## reduced-density amorphous InGaZnO4 (ρ = 5.53 g cm⁻³), H atom (neighbours Ga at 1.63 Å (which has 3 O), Zn at 1.79 Å (4 O); nearest O at 2.59 and 2.59 Å) at an O vacancy holding one H (charge +1; as H on metal; the missing O was bonded to 1 Ga and 2 Zn; nearest metals Ga at 1.7 Å, Zn at 1.8 Å, Zn at 2.4 Å, Zn at 3.3 Å and Zn at 3.4 Å)
r2SCAN results
remark: such values missed their lab check, which had only other elements; a learned potential made the glass
²H QCC (C_Q): 0.078 MHz
quadrupolar asymmetry parameter ηQ: 0.14